Computed values

Q: What does r²SCAN give for melt-quenched amorphous Co$_{83}$Zr$_{10}$Ta$_7$ (remark: a learned potential made the glass; the density missed its lab check)?
A: The mean coordination by solid-angle shells is 12.465 and the mean bond length by solid-angle shells is 2.61 Å.

Task: estimate the r²SCAN result for melt-quenched amorphous Fe$_{65}$B$_{18}$Ta$_{17}$ (remark: a learned potential made the glass; the density missed its lab check).
Answer: mean coordination by solid-angle shells 12.085 and mean bond length by solid-angle shells 2.553 Å

Q: What does r²SCAN give for melt-quenched amorphous Zr$_{29}$Y$_{27}$Cu$_{22}$Ti$_{22}$ (remark: a learned potential made the glass; the density missed its lab check)?
A: The mean coordination by solid-angle shells is 12.050 and the mean bond length by solid-angle shells is 3.126 Å.

Q: What does r²SCAN give for melt-quenched amorphous Ni$_{78}$Zr$_{22}$ (remark: a learned potential made the glass; the density missed its lab check)?
A: The mean coordination by solid-angle shells is 11.940 and the mean bond length by solid-angle shells is 2.61 Å.

Task: estimate the r²SCAN result for melt-quenched amorphous Ta$_{64}$Ca$_{16}$Fe$_{11}$Au$_9$ (remark: a learned potential made the glass; the density missed its lab check).
Answer: mean coordination by solid-angle shells 12.263 and mean bond length by solid-angle shells 3.033 Å

Task: estimate the r²SCAN result for melt-quenched amorphous Fe$_{62}$B$_{20}$C$_9$Co$_9$ (remark: a learned potential made the glass; the density missed its lab check).
Answer: mean coordination by solid-angle shells 11.670 and mean bond length by solid-angle shells 2.406 Å

Task: estimate the r²SCAN result for melt-quenched amorphous Fe$_{66}$Co$_{20}$Y$_{14}$ (remark: a learned potential made the glass; the density missed its lab check).
Answer: mean coordination by solid-angle shells 12.330 and mean bond length by solid-angle shells 2.713 Å

Q: What does r²SCAN give for melt-quenched amorphous Ti$_{51}$B$_{38}$Ta$_{11}$ (remark: a learned potential made the glass; the density missed its lab check)?
A: The mean coordination by solid-angle shells is 11.347 and the mean bond length by solid-angle shells is 2.613 Å.

Q: What does r²SCAN give for melt-quenched amorphous Co$_{68}$Zr$_{19}$B$_{13}$ (remark: a learned potential made the glass; the density missed its lab check)?
A: The mean coordination by solid-angle shells is 11.990 and the mean bond length by solid-angle shells is 2.57 Å.

Task: estimate the r²SCAN result for melt-quenched amorphous Co$_{74}$Fe$_{15}$Hf$_{11}$ (remark: a learned potential made the glass; the density missed its lab check).
Answer: mean coordination by solid-angle shells 12.610 and mean bond length by solid-angle shells 2.586 Å

Task: estimate the r²SCAN result for melt-quenched amorphous Co$_{59}$B$_{35}$Sc$_6$ (remark: a learned potential made the glass; the density missed its lab check).
Answer: mean coordination by solid-angle shells 11.500 and mean bond length by solid-angle shells 2.358 Å

Q: What does r²SCAN give for amorphous Ni60Zr29Ti11 (remark: a learned potential made the glass; the density missed its lab check)?
A: The mean coordination by solid-angle shells is 12.010 and the mean bond length by solid-angle shells is 2.73 Å.